DFT results

A surface Hf atom (bonded to 6 O, and to F of the adsorbate; 1.5 Å below the adsorbate-free surface's top heavy atom; one of 3 alike) beside the adsorbed product of the step O-H* + WF6 → O-WF5* + HF on hydroxylated monoclinic HfO2(-111), with 2.3 terminal OH and 2.3 bridging OH per nm² (coverage 0.76 per nm²) was studied in HSE06 ΔSCF on r2SCAN+rVV10 geometries (remark: its lab check passed, but had no case like this; its calibration, in a metal, may not carry over; the product may have lower forms; less sure for a transition metal in a compound), where its Hf 4f7/2 core-level binding energy (CLBE, from the surface's pre-adsorption vacuum level, aligned to one measured peak) equals 21.62 eV.